Simulation summary

Q: What does optB88-vdW give for palladium substituting for silicon in tetragonal Hf2Si [#140] (dopant: Pd, 12.5%)?
A: The electronic DOS in a window of about ±0.4 eV centered on the Fermi energy is 0.647 states/eV per atom.

Task: estimate the r2SCAN result for antimony substituting for germanium (site 2 of 3) in orthorhombic ordered NbWGe1.5Si2.5 [#25] (1 out of 6).
Answer: electronic DOS in a window of about ±0.4 eV centered on the Fermi energy 0.258 states/eV per atom

Q: What does PBEsol give for neutral carbon on the nitrogen site (next to 5 Hf and 1 Zr) in orthorhombic ZrHf5C3N3 [#38] (24 atoms/cell)?
A: The electronic DOS in a window of about ±0.4 eV centered on the Fermi energy is 0.209 states/eV per atom.

Task: estimate the r2SCAN result for a neutral missing silver atom in orthorhombic Cs4Ag2PBi [#38] (32 atoms per supercell, pure elements as reference).
Answer: E_f 1.20 eV

Task: estimate the PBEsol result for a neutral fluorine interstitial in trigonal CoRuSrO6 [#149] (27 atoms per supercell, pure elements as reference).
Answer: E_f -0.56 eV

Q: What does LDA give for the cubic InPtSr (001) surface [#198] (slab thickness = 14.0 Å)?
A: The WF is 3.86 eV.

Task: estimate the HSE06 result for Se substituting for C in AgNCO [P21/m] (1 in 8).
Answer: calculated maximum gap around the Fermi energy 2.127 eV and calculated gap between the highest occupied and lowest unoccupied levels 2.117 eV

Task: estimate the PBEsol result for tetragonal CoCaSb2 [#129].
Answer: cell volume per atom 22.3 Å3/atom

Task: estimate the PBEsol result for trigonal MoTaAs2 [#164].
Answer: electronic DOS in a window of about ±0.2 eV centered on the Fermi energy 0.416 states/eV per atom, avg. Fermi velocity vF 4.647 10⁵ m/s, GH 121.5 GPa, Young's modulus (Voigt–Reuss–Hill average) 301.3 GPa, single-crystal elastic constant C11 276.9 GPa and single-crystal elastic constant C12 105.5 GPa

Task: estimate the HSE06 result for the monoclinic NiGeP3 (010) surface [#9] (slab thickness = 5.3 Å) (remark: doubtful: it includes the strain energy of another functional's geometry).
Answer: surface energy per unit area 0.90 J m⁻²

Task: estimate the PET-OMat-S (machine-learned potential) result for a neutral Cu-on-La antisite (12-fold site) in La3PdCu3 [Imm2] (35-atom cell, from the pure elements).
Answer: E_f 2.78 eV

Task: estimate the LDA+SOC result for rhombohedral VSe2 [#160].
Answer: electronic DOS in a window of about ±0.2 eV centered on the Fermi energy 0.719 states/eV per atom, largest single-site spin moment (m_max) 0.665 μ_B and magnitude of the largest atomic orbital magnetic moment 0.006 μ_B

Task: estimate the r2SCAN-L result for tetragonal Mn4N3 [#139].
Answer: electronic DOS in a window of about ±0.4 eV centered on the Fermi energy 0.478 states/eV per atom, spin polarisation of the electronic states near the Fermi level 44.96 % and largest single-site spin moment (m_max) 3.415 μ_B

Task: estimate the HSE06 result for Ni substituting for Pt (site 1 of 3) in Pt3Si [C2/m] (1 in 24).
Answer: substitutional energy 0.40 eV

Task: estimate the PBEsol result for rhombohedral BiMgO3 [#146].
Answer: single-crystal elastic constant C13 68.86 GPa, single-crystal elastic constant C33 170.8 GPa, single-crystal elastic constant C44 55.14 GPa and Poisson's ratio (Voigt–Reuss–Hill average) 0.297

Task: estimate the r2SCAN result for tetragonal Fe4HfGe6 [#121].
Answer: cell volume per atom 14.5 Å3/atom

Task: estimate the HISS result for the tetragonal InCu4Au4 (100) surface [#87] (slab thickness = 12.1 Å).
Answer: calculated band gap Eg 0.00 eV

Task: estimate the PBEsol+D3(BJ) result for tetragonal SnCaSe2 [#123].
Answer: GH 30.95 GPa, Young's modulus (Voigt–Reuss–Hill average) 79.06 GPa, single-crystal elastic constant C11 103.8 GPa, single-crystal elastic constant C12 60.86 GPa, single-crystal elastic constant C13 12.49 GPa and single-crystal elastic constant C33 153.0 GPa

Task: estimate the HSE06 result for the rhombohedral AuCsF6 (11-20) surface [#166] (slab thickness = 12.1 Å).
Answer: ionisation energy 10.36 eV

Q: What does HLE17 give for InSb3SeSTe4 [Pm] (remark: doubtful)?
A: The harmonic average of the effective mass of holes over crystal directions is 0.313 mₑ.

Q: What does r2SCAN+rVV10 give for TaSn3S6Se2 [Pm]?
A: The cell volume per atom is 23.5 Å3/atom.

Q: What does HSEsol give for the (001) surface of ScCo4Sn2Ge4 [I-42m] (12.4 Å film)?
A: The calculated band gap Eg is 0.00 eV.

Task: estimate the PET-MAD-S 1.6 (machine-learned potential) result for I substituting for Se (site 4 of 7) in Hf4Se7Te [P3m1] (1 in 21) (remark: doubtful: it includes the strain energy of another functional's geometry).
Answer: substitutional energy 0.44 eV

Q: What does MS0 give for sulfur substituting for oxygen (site 3 of 3) in double perovskite TiZnLa2O6 (1 out of 24) (remark: doubtful: it includes the strain energy of another functional's geometry)?
A: The substitutional energy is 3.89 eV.

Task: estimate the r2SCAN result for the tetragonal MoZr2Ge2 (101) surface [#127] (slab thickness = 9.9 Å).
Answer: electronic DOS in a window of about ±0.2 eV centered on the Fermi energy 0.580 states/eV per atom

Q: What does PBEsol give for neutral sulfur on the thallium site (6-fold site) in shandite-type Tl2Pd3S2 (28 atoms/cell)?
A: The electronic DOS in a window of about ±0.4 eV centered on the Fermi energy is 0.541 states/eV per atom.

Q: What does PBEsol give for cobalt substituting for ruthenium in trigonal Ru2SrBa3O9 [#164] (1 out of 6) (remark: doubtful)?
A: The electronic DOS in a window of about ±0.4 eV centered on the Fermi energy is 0.374 states/eV per atom, the spin polarisation of the electronic states near the Fermi level is 1.57 %, the total spin magnetic moment of the cell is 3.574 μ_B and the largest single-site spin moment (m_max) is 1.161 μ_B.

Task: estimate the HSE06 result for a neutral missing molybdenum atom in tetragonal Ga6MoHf [#123] (32 atoms/cell) (remark: doubtful: the average over energy may be far from the value at the Fermi level itself, and can even change the other way).
Answer: electronic DOS in a window of about ±0.4 eV centered on the Fermi energy 0.215 states/eV per atom

Task: estimate the MS2 result for tetragonal CuKSi2 [#123].
Answer: harmonic average of the effective mass of holes over crystal directions 0.635 mₑ

Task: estimate the HSE06 result for the orthorhombic ordered Hg0.2Zn0.8S0.2Te0.8 (100) surface [#44] (slab thickness = 4.3 Å).
Answer: ionisation energy 6.00 eV

Task: estimate the r2SCAN+SOC result for the tetragonal AuZr2Ge2 (100) surface [#127] (slab thickness = 13.6 Å) (remark: doubtful: it includes the strain energy of another functional's geometry).
Answer: surface energy per unit area 1.60 J m⁻²

Q: What does r2SCAN give for a neutral Sr-on-Ba antisite in BaSrAu4 [P6/mmm] (24-atom cell)?
A: The electronic DOS in a window of about ±0.4 eV centered on the Fermi energy is 0.325 states/eV per atom.